Calculated properties

crystal	case	method	remark	result
the aqueous cleavage of the Ti-O bond of Ti(OSiH3)2(OH)-OSiH3 (a cluster model of a silicate of Ti) by H3PO4	3 further explicit waters, etchant at 1 mol/L, a path on which the metal first binds the new group	ωB97M-V/SMD//B3LYP-D4	this method missed its lab check; no saddle was found, so a constrained structure stands in for it; includes the metal's uptake of water; the metal may hold too few waters; forms with a further bridge, which can be much lower, were left out	electronic energy of the titanium–oxygen bond cleavage transition state (TS3) referenced to the infinitely separated reactants -52.0 kJ mol⁻¹
aqueous cleavage of the B-O bond of B(OH)F-OSi(OH)3 (a cluster model of borosilicate glass) by HF2⁻ with NH4⁺	associative route in 1 M pre-associated etchant with 3 extra explicit solvent waters	ωB97M-V/SMD//B3LYP-D4	this method missed its lab check; no saddle was found, so a constrained structure stands in for it	electronic energy of the boron–oxygen bond cleavage transition state (TS3) referenced to the infinitely separated reactants -42.2 kJ mol⁻¹